r2SCAN+rVV10 predicts that the reaction O-H* + Zr(NMe2)4 → O-Zr(NMe2)3* + HNMe2 (first ligand exchange) on hydroxylated monoclinic HfO2(-111), with 2.3 terminal OH and 2.3 bridging OH per nm² (1.31 nm² cell) has a length of the newly formed Zr-O bond in the product of 1.93 Å.